Calculated properties

Ti4Mn2BeOs [P4/mmm] by DFT-LDA (remark: doubtful: it includes the strain energy of another functional's geometry) => mixing enthalpy with respect to Fm-3m Ti2MnOs and Fm-3m Ti2MnBe 17.00 meV atom⁻¹